| compound | functional | remark | result |
|---|---|---|---|
| lone Pt adatom on Ti-terminated TiN(111) with nothing else adsorbed | rev-vdW-DF2 | the same calculation in r2SCAN+rVV10 missed its lab check on barriers; the program warned about an electronic state | adatom migration barrier for hopping in the most favourable direction 0.257 eV |
| a single W adatom on one layer of pseudomorphic Ir on Ru(0001) | r²SCAN+rVV10 | not checked against measurements; the added element's arrangement is assumed | adatom migration barrier for hopping in the most favourable direction 0.697 eV |
| single Mo adatom on a single pseudomorphic layer of Nb on Ta(110) | PBEsol | not checked against measurements; the added element's arrangement is assumed | adatom migration barrier for hopping in the most favourable direction 0.437 eV |
| single Ru adatom on Cu(100) with 0.25 ML Ga substituted into the top layer | RPBE | not checked against measurements; the added element's arrangement is assumed | adatom migration barrier for hopping in the most favourable direction 0.869 eV; activation barrier for atomic exchange between the adatom and the surface layer 0.415 eV |
| isolated Pd adatom on Pd(111) | PBEsol | the same calculation in r2SCAN+rVV10 missed its lab check on barriers | adatom migration barrier for hopping in the most favourable direction 0.139 eV |
| isolated Mo adatom on Mo(211) | r²SCAN+rVV10 | this method missed its lab check on barriers; the slab's magnetism may be an artefact | adatom migration barrier for hopping in the most favourable direction 0.624 eV; activation barrier for atomic exchange between the adatom and the surface layer 1.249 eV |
| a single Rh adatom on Rh(111) with Ti in a quarter of its top layer | r²SCAN+rVV10 | not checked against measurements; the program warned about an electronic state; the slab's magnetism may be an artefact; the added element's arrangement is assumed | adatom migration barrier for hopping in the most favourable direction 0.495 eV |
| C adatom on W(100) | RPBE | the same calculation in r2SCAN+rVV10 missed its lab check on barriers | adatom migration barrier for hopping in the most favourable direction 1.690 eV; hopping diffusion barrier along the second easiest direction 1.701 eV |
| a single Ru adatom on two layers of pseudomorphic Rh on Ir(111) | r²SCAN+rVV10 | not checked against measurements; the program warned about an electronic state; functionals disagree on its spin; the slab's magnetism may be an artefact; the added element's arrangement is assumed | adatom migration barrier for hopping in the most favourable direction 0.216 eV |
| single Al adatom on monolayer MoS2 under 1.5% of biaxial tension | r²SCAN+rVV10 | this method missed its lab check on barriers; may depend on the cell and k-mesh | adatom migration barrier for hopping in the most favourable direction 0.278 eV |
| lone W ad-atom directly on ZrN(100), with no layer in between | rev-vdW-DF2 | the same calculation in r2SCAN+rVV10 missed its lab check on barriers; the program warned about an electronic state | adatom migration barrier for hopping in the most favourable direction 1.592 eV |